r2SCAN+rVV10 gives NpBa₂Se₂S₂ (I4/mmm) a ΔHf of -2.2 eV atom⁻¹.
r2SCAN gives ordered Hf₀.₅Ti₀.₅Au₂ (P4/mmm) a ΔHf of -0.5 eV atom⁻¹.
r2SCAN gives In2Sn (I4/mmm) a ΔHf of 0.1 eV atom⁻¹.
r2SCAN+rVV10 predicts that Sr4YS5 (I4/m) has a ΔHf of -2.4 eV atom⁻¹.
r2SCAN gives CuRhNi₁₄ (Amm2) a ΔHf of 0.0 eV atom⁻¹.
r2SCAN+rVV10 predicts that RbFrBr₂ (R3̄m) has a ΔHf of -2.0 eV atom⁻¹.
r2SCAN gives In₃PdCa (I4mm) a ΔHf of -0.5 eV atom⁻¹.
r2SCAN gives TaNbMo (Fmm2) a ΔHf of -0.1 eV atom⁻¹.
r2SCAN+U predicts that WInSrBaO₆ (C2/c) has a ΔHf of -2.6 eV atom⁻¹.
r2SCAN predicts that Ga₃RhTa₂ (P6₃/mmc) has a ΔHf of -0.4 eV atom⁻¹.
r2SCAN+U gives Li2MnRh3O8 (R-3m) a ΔHf of -1.5 eV atom⁻¹.
r2SCAN gives Zr₃MgY₂N₆ (C2/m) a ΔHf of -1.8 eV atom⁻¹.
r2SCAN gives Al₂FeHf (Pnma) a ΔHf of -0.3 eV atom⁻¹.
r2SCAN gives NiCs₂H₄ (I4/mmm) a ΔHf of -0.2 eV atom⁻¹.
r2SCAN gives Cu₃NiY₄ (Pm) a ΔHf of -0.3 eV atom⁻¹.
r2SCAN+U+rVV10 gives ordered VBr₁.₅Cl₀.₅ (C2/m) a ΔHf of -1.3 eV atom⁻¹.
r2SCAN gives type-II clathrate Ge (Fd-3m) a ΔHf of 0.0 eV atom⁻¹.
r2SCAN predicts that TaBi₂LaO₇ (Imma) has a ΔHf of -2.4 eV atom⁻¹.
r2SCAN+rVV10 predicts that Ag₃Gd₂RbTe₅ (Cmcm) has a ΔHf of -1.0 eV atom⁻¹.
r2SCAN gives In₃Y₅ (P6₃/mcm) a ΔHf of -0.5 eV atom⁻¹.
r2SCAN predicts that L12 Co₃Ta has a ΔHf of -0.1 eV atom⁻¹.
r2SCAN predicts that Ta4Nb5W (P4/mmm) has a ΔHf of 0.0 eV atom⁻¹.
r2SCAN gives orthorhombic AlPdDy a ΔHf of -0.9 eV atom⁻¹.
r2SCAN+rVV10 predicts that Sr6PdSb2 (P-62m) has a ΔHf of -0.8 eV atom⁻¹.